Computed values

crystal	symmetry	system	theory	vacuum work function [eV]
ScW2	No. 227	(100)-oriented surface	r²SCAN	3.77
CaY2O2	No. 139	(105)-oriented surface	GGA-PBEsol	2.98
AlZr4N3	No. 194	(10-10)-oriented surface	r²SCAN	3.08
Fe5Co4	I4/mmm	(107) surface	r²SCAN	4.63
Li4YAs2	No. 166	(0001)-oriented surface	GGA-PBEsol	2.18
Mg2Pd4AlSn	No. 166	(11-20)-oriented surface	r²SCAN	4.33
Ta5Al3B	No. 193	(21-30)-oriented surface	r²SCAN	4.67
Hf3ZnSi3	No. 12	(100)-oriented surface	r²SCAN	4.14
HoGa	No. 63	(010)-oriented surface	r²SCAN+rVV10	3.07
Co5Al6	Immm	(100) surface	r²SCAN	4.70
SmIrSb	No. 62	(100)-oriented surface	r²SCAN	2.44
Fe7Ge3	C2/m	(11-2) surface	r²SCAN	4.63
Li7In2	No. 164	(0001)-oriented surface	r²SCAN	2.94
Mn3Pd7	C2/m	(110) surface	r²SCAN	4.62
Sc3GeN2	No. 194	(10-10)-oriented surface	r²SCAN	2.94
Ti2CO	I41/amd	(100) surface	r²SCAN	2.74